Computed values

FeTaNbO6 (Cm), spins parallel by DFT-PBEsol -> magnetic moment 0.44 μB per atom
CsCl-type FeAl, shear strain of +3% between the [001] and [110] directions by DFT (r2SCAN) -> magnetic moment 0.41 μB per atom
URu2Si2 (No. 139) by OFR2 (remark: not the ground state) -> magnetic moment 0.41 μB per atom
NpSn<sub>3</sub> (Pm-3m), (001) plane strained biaxially by +1.5% by hybrid DFT (HSE06) -> magnetic moment 0.00 μB per atom
U<sub>2</sub>Ni<sub>2</sub>In (P4/mbm), (001) plane strained biaxially by +2.4% by r²SCAN+SOC -> magnetic moment 0.73 μB per atom
FePt<sub>2</sub>Ga (I4/mmm), under uniaxial strain of +2% in the [001] direction, other dimensions fixed by DFT (r2SCAN) -> magnetic moment 0.87 μB per atom
FeS2I (C2/m) by GAM -> magnetic moment 0.00 μB per atom
Sc<sub>4</sub>ZrFe<sub>5</sub> (P4/mmm), at 2 GPa by DFT (r2SCAN) -> magnetic moment 0.69 μB per atom